Calculated properties

When splitting of CCHCC* into co-products CHC* and C2* on the (110) face of molybdenum is calculated with harmonic transition-state theory on r2SCAN+rVV10//rev-vdW-DF2 (remark: the same calculation in rev-vdW-DF2 missed its lab check on barriers), the log10 of the forward rate constant in s⁻¹ at 200 °C is 10.7, the log10 of the forward rate constant in s⁻¹ at 300 °C is 11.1, the log10 of the forward rate constant in s⁻¹ at 400 °C is 11.3 and the common logarithm of the rate constant of the back reaction in s⁻¹ per site, at 300 °C and unit coverages is 0.5.
When dissociation of adsorbed BH₂OC(CH₃)(CHC(CH₃)(O)) into adsorbed BHOC(CH₃)(CHC(CH₃)(O)) and an adsorbed H atom on the (101̄5) surface of Ru is calculated with harmonic transition-state theory on RPBE//rev-vdW-DF2, the log10 of the forward rate constant in s⁻¹ at 200 °C is 13.0, the log10 of the forward rate constant in s⁻¹ at 300 °C is 13.1, the log10 of the forward rate constant in s⁻¹ at 400 °C is 13.1, the common logarithm of the rate constant of the back reaction in s⁻¹ per site, at 300 °C and unit coverages is 8.3 and the log10 of the reaction probability per incident gas molecule at 300 °C is 0.0.
We ran harmonic transition-state theory on RPBE//rev-vdW-DF2 on the reaction HN(CH3)2* → CH3NHCH2* + H* on Rh(111) and found that its log10 of the forward rate constant in s⁻¹ at 200 °C is 4.7, its log10 of the forward rate constant in s⁻¹ at 300 °C is 6.1, its log10 of the forward rate constant in s⁻¹ at 400 °C is 7.1, its common logarithm of the rate constant of the back reaction in s⁻¹ per site, at 300 °C and unit coverages is 5.6 and its log10 of the reaction probability per incident gas molecule at 300 °C is -8.0.
We ran harmonic transition-state theory on optB88-vdW//rev-vdW-DF2 on the reaction SiH4* + F* → SiH3* + HF* on Si-terminated hexagonal MoSi2(10-11) (remark: the same calculation in rev-vdW-DF2 missed its lab check on barriers) and found that its log₁₀(k_1/s⁻¹), forward step, per site with θ = 1 for each adsorbed reactant, T = 200 °C is -7.3, its log₁₀(k_1/s⁻¹), forward step, per site with θ = 1 for each adsorbed reactant, T = 300 °C is -4.0, its log₁₀(k_1/s⁻¹), forward step, per site with θ = 1 for each adsorbed reactant, T = 400 °C is -1.7 and its common logarithm of the rate constant of the back reaction in s⁻¹ per site, at 300 °C and unit coverages is 2.4.
We ran harmonic transition-state theory on optB88-vdW//rev-vdW-DF2 on the cleavage of adsorbed CH₂NH into adsorbed CH₂N and one H adatom on the Si-terminated (021) face of TiSi₂ in the C49 structure (lattice constants ordered a < c < b) (remark: the same calculation in rev-vdW-DF2 missed its lab check on barriers; the surface itself rearranges) and found that its log10 of the forward rate constant in s⁻¹ at 200 °C is 4.8, its log10 of the forward rate constant in s⁻¹ at 300 °C is 6.3 and its log10 of the forward rate constant in s⁻¹ at 400 °C is 7.4.
We ran harmonic transition-state theory on r2SCAN+rVV10//rev-vdW-DF2 on the H-elimination step cyclo[CH(CH₃)CH₂CH₂CH₂CH₂]* → cyclo[C(CH₃)CH₂CH₂CH₂CH₂]* + H* on an Ir(111) slab (remark: the same calculation in rev-vdW-DF2 missed its lab check on barriers) and found that its log10 of the forward rate constant in s⁻¹ at 200 °C is 5.5, its log10 of the forward rate constant in s⁻¹ at 300 °C is 6.7, its log10 of the forward rate constant in s⁻¹ at 400 °C is 7.5, its common logarithm of the rate constant of the back reaction in s⁻¹ per site, at 300 °C and unit coverages is 5.8 and its log10 of the reaction probability per incident gas molecule at 300 °C is -1.2.
When the reaction Al(Me-amd)Cl* → Al(Me-amd)* + Cl* on Al-terminated RuAl(100) (Me-amd: N,N'-dimethylacetamidinate) is calculated with harmonic transition-state theory on optB88-vdW//rev-vdW-DF2 (remark: the same calculation in rev-vdW-DF2 missed its lab check on barriers), the log10 of the forward rate constant in s⁻¹ at 200 °C is 7.0, the log10 of the forward rate constant in s⁻¹ at 300 °C is 8.2, the log10 of the forward rate constant in s⁻¹ at 400 °C is 9.0 and the common logarithm of the rate constant of the back reaction in s⁻¹ per site, at 300 °C and unit coverages is 9.4.
When Al–F bond cleavage (Al(N(CH₃)₂)2F* → Al(N(CH₃)₂)2* + F*) on the Al/Ir termination of IrAl(110) is calculated with harmonic transition-state theory on rev-vdW-DF2 (remark: this method missed its lab check on barriers), the log10 of the forward rate constant in s⁻¹ at 200 °C is 2.3, the log10 of the forward rate constant in s⁻¹ at 300 °C is 4.3, the log10 of the forward rate constant in s⁻¹ at 400 °C is 5.7, the common logarithm of the rate constant of the back reaction in s⁻¹ per site, at 300 °C and unit coverages is 10.8 and the log10 of the reaction probability per incident gas molecule at 300 °C is 0.0.